Computed values

Within r²SCAN, cobalt monoaluminide (CoAl) (space group Pm-3m) (under equibiaxial tensile strain in the (111) plane, relaxed along the normal) (remark: run without spin, though a magnetic state lies lower at the highest stress) is found to have a Co-Al bond length (most elongated bond) under a biaxial strain of 10% of 2.653 angstrom, a Co-Al bond length (most elongated bond) under a biaxial strain of 12% of 2.697 angstrom, a Co-Al bond length (most elongated bond) under a biaxial strain of 14% of 2.740 angstrom, a Co-Al bond length (most elongated bond) under a biaxial strain of 16% of 2.783 angstrom, a Co-Al bond length (most elongated bond) under a biaxial strain of 18% of 2.827 angstrom and a Co-Al bond length (most elongated bond) under a biaxial strain of 20% of 2.871 angstrom.